Calculated properties

Q: What does optB88-vdW//r²SCAN+rVV10 give for the reaction [C4H9S]* + HfCl4 → Cl* + [C4H9S]HfCl3 at a full inhibitor layer of butanethiol (bound by BuSH + NH2* → C4H9S* + NH3; 3.8 per nm²), less one molecule per cell, on aminated m-HfO2(001) slab carrying bridge-bonded NH2 (3.8 nm⁻²) and bridge-bonded OH (3.8 nm⁻²) (1.06 nm² cell) (remark: not checked against measurements; the slab has a lower form)?
A: The energy of the separated products relative to the separated reactants is 0.69 eV.